Computed values

crystal; theory; remark; result
pseudomorphic Ag on monolayer WSe2; DFT (PBEsol); the same calculation in r2SCAN+rVV10 missed its lab check on wetting; "energy per atom to add monolayer 1 from the unstrained bulk metal (negative if it wets) 1.17 eV; energy per atom to add monolayer 2 from the unstrained bulk metal 0.21 eV; energy per atom to add monolayer 3 from the unstrained bulk metal 0.06 eV; change in surface energy from the first monolayer, against the bulk metal 2.02 J/m²; binding energy per atom of the first monolayer against free atoms (positive if bound) 1.92 eV"
dissociation of adsorbed SiBr into adsorbed Br and Si on Si-terminated tetragonal MoSi₂(112); RPBE//rev-vdW-DF2; "not checked against measurements; the surface itself rearranges"; reaction energy (each species adsorbed separately) -0.61 eV